Calculated properties

compound & space group & case & method & remark & result \\
\hline
YNiP2 & I-4m2 & (100) surface, 9.4 Å film & OFR2 & - & DOS near E$_{F}$ (about ±0.2 eV) 0.477 states/eV per atom \\
Sn2PbTeO4Br2 & Amm2 & - & MACE-MPA-0 (machine-learned potential) & - & E$_{f}$ -1.25 eV atom⁻¹ \\
rhombohedral ScPt$_{3}$Ga$_{3}$ (0001) & R$\bar{3}$ & 11.7 Å film & r2SCAN & - & γ$_{surf}$ 1.29 J m⁻² \\
rhombohedral TiCrC & R3m & neutral Vac$_{\mathrm{C}}$, 36-atom cell, from the pure elements & MS1 & doubtful: it includes the strain energy of another functional's geometry & defect formation energy 1.30 eV \\
BaCuSn3 & I4mm & (100) surface, 9.8 Å film & PBEsol & - & E$_{vac}$ − E$_{F}$ 3.66 eV \\
tetragonal CsAuH$_{3}$ & I4/mmm & - & PET-MAD-S 1.6 (machine-learned potential) & - & lowest ω$_{opt}$(Γ) (< 0 if imaginary) 42.69 cm⁻¹ \\
monoclinic GaAl$_{5}$As$_{5}$Sb & Pm & neutral Vac$_{\mathrm{Al}}$ (site 5 of 5), 48-atom cell, from the pure elements & BEEF-vdW & - & defect formation energy 3.21 eV \\
rhombohedral VMn$_{3}$Te$_{8}$ & R$\bar{3}$m & - & HISS & - & max. atomic spin moment m$_{s}$ 4.108 μ_B \\
Ti3MoC3N & R3m & - & PBEsol & - & volume per atom 9.8 A^3/atom \\
Ag3PTe4 & Pmn21 & - & r2SCAN & - & volume per atom 30.4 A^3/atom \\
monoclinic Al$_{5}$P$_{4}$Sb & Cm & - & PBEsol & - & lowest ω$_{opt}$(Γ) (< 0 if imaginary) 66.49 cm⁻¹ \\
4H-lead iodide & P6$_{3}$mc & Bi$_{\mathrm{Pb}}$, 25% Bi & rSCAN & doubtful & total spin magnetic moment of the cell 0.490 μ_B; max. atomic spin moment m$_{s}$ 0.258 μ_B \\
hexagonal lithium niobite & P6$_{3}$/mmc & Au$_{\mathrm{Li}}$, 1 in 8 & B3PW91 & - & calculated largest gap near E$_{F}$ 2.029 eV; calculated highest occupied to lowest unoccupied eigenvalue gap 2.029 eV \\
beta′-Mg$_{9}$Si$_{5}$ & - & Pb$_{\mathrm{Si}}$ (site 3 of 3), 1 in 10 & PBEsol & - & DOS near E$_{F}$ (about ±0.4 eV) 0.154 states/eV per atom \\
Ba2OsBiO6 & R-3 & - & HSE06 & not the ground state & lattice parameter along the a axis 6.024 angstrom; c 14.57 angstrom \\
tetragonal PdNiZn$_{5}$ & P4/mmm & - & HSE06 & - & DOS near E$_{F}$ (about ±0.4 eV) 0.302 states/eV per atom \\